* ordered In0.2Ga0.8P (I-4m2): r²SCAN lattice constant a 3.913 Å, lattice constant c 27.81 Å, density 4.280 g/cm³, mean distance to the nearest neighbour 2.385 Å
* K2NiF4-type Ba2ZrO4, at 3 GPa: r2SCAN+D3(BJ) lowest optical phonon at the zone centre (negative if imaginary) 91.54 cm⁻¹, mean electronic relative permittivity 4.186, long-wavelength refractive index (mean over directions) 2.046, birefringence (extraordinary less ordinary index) 0.038
* Zr4C2TeSe (P-6m2): GGA-PBEsol formation energy -1.17 eV/atom
* ordered In0.25Al0.75Sb (P-43m): GGA-PBEsol volume 30.4 Å³/atom
* Ba2ZnO3 (Pnma): HSE formation energy -2.24 eV/atom
* Sr2PtRh3 (R-3m): r²SCAN formation energy -0.48 eV/atom
* PbGeSTe (Cm): r²SCAN formation energy -0.31 eV/atom
* Ga2Al5P4As3 (R3m), using the Ga2Al5P4Sb3 cell parameters: r²SCAN computed band gap 1.22 eV
* MgCaAuAg (F-43m): PET-OMat-S (machine-learned potential) volume 21.7 Å³/atom
* ordered Sn0.25Ge0.75Te (P3m1): r2SCAN+rVV10 volume 32.1 Å³/atom
* monoclinic aluminium niobate: r²SCAN mean electronic relative permittivity 3.899, long-wavelength refractive index (mean over directions) 1.975
* N (P63/mmc), at 0.5 GPa: HSE06+BSE binding energy of the lowest direct exciton 5.782 eV, energy of the lowest bright exciton 7.380 eV, refractive index at 589 nm with excitons 1.415 [expt.: N2 (solid) at ambient pressure: refractive index = 1.22 (at 488 nm, 60 K)]
* SrPtAl (P-62m): HSE formation energy -0.82 eV/atom
* Cu2AlBSe4 (I-4), -1.5% uniaxial strain along [001]: r²SCAN energy relative to the unstrained cell 0.945 meV/atom, uniaxial stress, positive in tension -1.032 GPa
* Si2CGe (P3m1): r²SCAN lowest optical phonon at the zone centre (negative if imaginary) 60.73 cm⁻¹
* Rb2CaCl2I2 (I4/mmm), at 6 GPa: r²SCAN lattice constant a 5.063 Å, lattice constant c 17.02 Å, density 4.079 g/cm³, mean distance to the nearest neighbour 2.893 Å, shortest distance from Ca to its first shell of neighbours 2.531 Å, longest distance from Ca to its first shell of neighbours 2.531 Å
* IrPdCuAl (F-43m): HISS density of states within about 0.2 eV of the Fermi level 0.258 states/eV per atom, mean Fermi velocity 7.952 10⁵ m/s
* CsNa2P (R3m): MACE-MPA-0 (machine-learned potential) (remark: without LO-TO splitting) highest zone-center phonon 239 cm-1
* HgAg2SiTe4 (I-42m): r²SCAN volume 31.6 Å³/atom
* HfPtPdCu (I-4m2), biaxially strained by +2.4% in the (001) plane: optB88-vdW lowest optical phonon at the zone centre (negative if imaginary) 112.2 cm⁻¹
* Ga3AlP2Sb2 (Cmm2): mBJ (remark: doubtful) electron effective mass 0.20 m_e
* NiAuAg2 (R3m): EAM (force field) shear modulus (Hill average) 35.43 GPa, Young's modulus (Hill average) 96.85 GPa, elastic constant C11 186.7 GPa, elastic constant C12 100.2 GPa, elastic constant C13 83.43 GPa, elastic constant C33 183.5 GPa
* chalcopyrite Ga0.5Al0.5P, (001) in-plane biaxial strain of +3%, no out-of-plane cell relaxation: GGA-PBEsol energy relative to the unstrained cell 20.10 meV/atom, mean in-plane stress, positive in tension 5.138 GPa
* CuAl2-type Ta2Ni (I4/mcm): vdW-DF density of states within about 0.2 eV of the Fermi level 1.026 states/eV per atom